1. amorphous Ga-Zn oxide (Ga:Zn = 1:1), Ga atom (bonded to 4 O; 3.52 Å from the defect) at an O vacancy (charge +2; the missing O was bonded to 2 Ga and 1 Zn; nearest metals Zn at 2.5 Å, Ga at 2.9 Å, Ga at 2.9 Å, Zn at 2.9 Å and Ga at 3.1 Å): LAK on r²SCAN geometries (remark: such values missed their lab check; a learned potential made the glass; includes a lasting rearrangement of the glass) quadrupole coupling C_Q of ⁷¹Ga 23.7 MHz
2. hydroxylated bixbyite In₂O₃(111) surface with 3.4 bridging OH groups per nm², surface O atom (bonded to H and In, and to In of the adsorbate; 0.8 Å above the adsorbate-free surface's top heavy atom) beside the adsorbed product of the step O-InMe2* + H2O2 → O-InMe(OMe)* + H2O (earlier: InMe3 binds at O-H and loses Me as CH4), coverage 0.56 per nm²: r²SCAN+rVV10 (remark: the product may have lower forms) bond length O-H 0.96 Å, bond length O-In 2.20 Å, bond length O-In (to the adsorbate) 2.15 Å